ZnLi (Cmmm, no. 65) by PET-MAD-S 1.6 (machine-learned potential) (remark: doubtful: the cell and its end members may not have kept one structure) -> mixing enthalpy (reference states: Li and Zn, both in space group P63/mmc) -210.6 meV per atom